Calculated properties

RbHS(100) [Cmcm], 12.2-Å-thick slab; BLYP (remark: doubtful: it includes the strain energy of another functional's geometry); E_surf 0.11 J m-2
K2Na2HgAs2(0001) [R-3m], 9.4-Å-thick slab; PET-MAD-S 1.6 (machine-learned potential); E_surf 0.13 J m-2